## rhombohedral HfAg2TeO6 (space group R3, No. 146), substitutional arsenic on the tellurium site
the study of a defect (r2SCAN, against HSE06's band edges, with one trapped carrier's self-interaction removed) results
defect's formation energy in mid-gap, under the growth that favours it: 1.68 eV